aqueous reaction of the HF$_{2}$⁻ ion with Zr(OH)$_{3}$-NH$_{2}$ (a model cluster for the oxidised surface of zirconium nitride) that breaks the Zr–N bond, plus 3 explicit H2O, etchant conc. 1 M, route beginning with attachment of the incoming group to the metal / LC-ωPBE-D3(BJ)/SMD//B3LYP-D4 (remark: this method missed its lab check; includes the metal's uptake of water; the metal may hold too few waters) / ΔG(separated reactants → reactant complex) at 25 °C: -91.9 kJ mol⁻¹ / free energy of the Zr–F bond-forming transition state TS1 relative to the isolated reactants at 25 °C: -56.1 kJ mol⁻¹ / G(first intermediate) − G(separated reactants) at 25 °C (intermediate with the bond intact and a new non-water group on the metal): -128.5 kJ mol⁻¹ / free energy of the second transition state (formation of the Zr–F bond) relative to the isolated reactants at 25 °C: -96.8 kJ mol⁻¹ / ΔG(separated reactants → Int2) at 25 °C, with the bond still intact and a new ligand other than water on the metal: -155.7 kJ mol⁻¹ / G(TS3, Zr-N breaking) − ΣG(isolated reactants) at 25 °C: -108.9 kJ mol⁻¹
diamond cubic silicon, $\mathrm{N_{i}}$, charge 0, spin 1/2, about Cs symmetry, nucleus: Si with 4 Si at 2.33 to 2.36 Å, 3.72 Å from the atom with the most spin, mean of 2 alike / hybrid DFT (HSE06) (remark: the isotropic part lacks core polarization) / isotropic part of the ²⁹Si hyperfine tensor: -24.6 MHz / anisotropic part b of the silicon-29 hyperfine interaction (where A∥ = a + 2b): -3.35 MHz
amorphous InGaZnO$_{4}$ with a low mass density of 5.24 g cm⁻³, O atom (neighbours Ga at 1.79 Å (which has 4 O), Ga at 1.82 Å (3 O), Zn at 1.96 Å (4 O); 2.84 Å from the defect) at an O vacancy (charge +1; the missing O was bonded to 1 Ga and 2 Zn; nearest metals Ga at 1.9 Å, Zn at 2.3 Å, Zn at 2.3 Å, Zn at 3.1 Å and In at 3.7 Å) / LAK on r2SCAN geometries (remark: not checked against measurements; a learned potential made the glass; this form is never the stable one in HSE06) / ¹⁷O isotropic hyperfine coupling constant: -69.4 MHz / principal value of A(¹⁷O) with the smallest magnitude: -58.9 MHz / principal ¹⁷O HFCC (middle in magnitude): -59.0 MHz / principal ¹⁷O hyperfine coupling constant of largest magnitude: -90.4 MHz
two-quintuple-layer α-In$_{2}$Se$_{3}$ slab (tetrahedral sides away from the van der Waals gap) during interlayer slip from AbBcA-BaCcB to AbBcA-CbAaC, +4% in-plane biaxial strain, sites labeled bottom to top, uppercase for anions and lowercase for cations / optB86b-vdW (remark: not checked against measurements; rough, as the gap is nearly or fully closed) / change in the potential step ΔV = V(vacuum above) − V(vacuum below): -59.4 mV / switchable 2D polarisation (half the magnitude of the change in vertical dipole per unit area): 0.263 pC/m
Co(C$_{4}$H$_{4}$O$_{6}$)(H$_{2}$O)$_{4}$⁺ (aq), octahedral, singlet, ligand bound by 1 alcohol O and 1 carboxyl O, protonated at alcohol O and carboxyl O; ligand, in any protonation state: L-tartrate / ωB97M-V/SMD//B3LYP-D4 with no outer waters / orbital energy of the HOMO: -10.006 eV / LUMO energy (may be a diffuse state): -0.347 eV / solvation energy from a continuum solvent model: -413.6 kJ mol⁻¹ / dipole moment μ about the centre of mass: 16.89 D
dissociative electron attachment to gas-phase PbH$_{3}$ yielding PbH$_{2}$⁻ + H / CCSD(T)//ωB97X-D3(BJ) (remark: not checked against measurements) / thermodynamic threshold (T = 0 K): 0.28 eV
SiBr$_{4}$* → SiBr$_{3}$* + Br* on the Si-terminated Mo$_{3}$Si(110) surface / rev-vdW-DF2 (remark: not checked against measurements) / reaction energy with each species adsorbed separately: -1.62 eV
PtSi (Pnma), antisite disorder, long-range order parameter 0.90, where 1 is ordered and 0 random / r2SCAN on PBEsol geometries (remark: the perfect host distorts too) / Fermi-level DOS per atom: 0.24 states/(eV atom) / energy per atom relative to the perfect crystal: 0.087 eV atom⁻¹
cuprite (dicopper oxide), boron substitutional on copper / hybrid DFT (HSE06) (remark: a further charge may be stable; a charge may not be stable) / highest stable charge state: 2 e
amorphous InZnO_x (In/Zn = 1/3), metal with a share of the trapped electrons at an O vacancy (charge 0) / DFT (r2SCAN) (remark: such values missed their lab check; a learned potential made the glass; some sites may ionize in a larger cell; some sites aren't minima in HSE06; some sites include a lasting rearrangement of the glass) / mean absolute ⁶⁷Zn quadrupolar coupling constant C_Q over 8 sites where that atom is Zn: 17.7 MHz / minimum absolute nuclear quadrupole coupling constant C_Q of zinc-67 among 8 sites where that atom is zinc: 10.6 MHz / largest absolute ⁶⁷Zn NQCC (C_Q) of 8 sites with Zn in that position: 38.4 MHz / 1σ dispersion in the magnitude of C_Q (e²qQ/h) for ⁶⁷Zn over 8 zinc sites: 9.0 MHz
cyclo[CH(SiCl)CHCHCHCH] adsorbed on Si-terminated NiSi2(111) / rev-vdW-DF2 (remark: this method missed its lab check) / formation energy relative to HCl(g), SiH$_{4}$(g), CH$_{4}$(g) and H$_{2}$(g): 3.98 eV
bare Cu(111), reaction AlH3(NMe3) → AlH3* + NMe3* (AlH3(NMe3) = trihydrido(trimethylamine)aluminium), 0.88 nm² cell / RPBE//r2SCAN+rVV10 (remark: not checked against measurements) / E(adsorbed products) − E(separated reactants), with the surface annealed: 0.17 eV
bare (001) surface of the monoclinic polymorph of WO$_{3}$, ordered monolayer of the thiol C11H24S (R-SH → RS* + H*, R = undecyl, H* on a surface anion), coverage 1.84 molecules nm⁻², 1 per surface cell / r2SCAN+rVV10 on rev-vdW-DF2 geometries (remark: this kind of calculation missed its lab check; such changes were mostly too negative; protons moved, so the layer isn't quite the equation's product) / coating-induced vacuum level shift without band bending: -1.17 eV
HN(CH$_{3}$)$_{2}$* on Si/Ti-terminated Ti$_{5}$Si$_{3}$(0001) / RPBE//rev-vdW-DF2 (remark: the same calculation in rev-vdW-DF2 missed its lab check; the program warned about an electronic state) / binding energy to the surface (negative if bound): -0.68 eV / reaction energy to form it from the gases CH$_{4}$, NH$_{3}$ and H$_{2}$: 1.51 eV
gaseous RhClF5 / PBE0-D3(BJ)//ωB97X-D3(BJ) (remark: the doublet is spin-contaminated, so the true gap may be twice this) / energy of the doublet relative to the quartet: 20.1 kJ/mol
reaction Al(CH3)3* → Al(CH3)2* + CH3* on Al-terminated θ-CuAl2(001) precovered with 1.6 hfac per nm², 1.83 nm² cell, hfac: hexafluoroacetylacetonate / harmonic transition-state theory on r2SCAN+rVV10//rev-vdW-DF2 (remark: the same calculation in rev-vdW-DF2 missed its lab check on clean surfaces' barriers; the barrier may be far too high, as the path may not begin at the reactant's lowest pose; the surface itself rearranges; the layer rearranges into a higher form than its reference, and a lower one may exist; may be too fast, as any rise to the separated fragments isn't counted) / base-10 logarithm of the reaction probability per incident gas molecule at 300 °C, if not blocked by the layer: 0.0